Computed values

the (100) tetragonal potassium indium telluride KInTe₂ surface (No. 140) (8.6 Å film) was studied in MGGAC, where its ionization potential (IP) equals 6.07 eV.